Calculated properties

With RPBE//rev-vdW-DF2, we obtain for the reaction Ir(MeCp)(chd)* → Ir(chd)* + (MeCp)* on Ir(211) precovered with 7.7 NH per nm² (1.82 nm² cell, chd: 1,3-cyclohexadiene) (remark: an adsorbate's ring lies on the surface, and has nearly left its metal; the barrier may be far too high, as the path may not begin at the reactant's lowest pose; the reactant is unbound in this method, so this means little) an activation barrier from the adsorbed reactant of 1.18 eV.